Computed values

Within RPBE, Ru at the Σ9 (221)[1-10] symmetric tilt grain boundary in bcc Mo (one solute atom per 0.89 nm²) (remark: the same calculation in r2SCAN missed its lab check) is found to have a segregation energy from a substitutional site in bulk Mo (negative if bound) (most stable site) of -1.31 eV.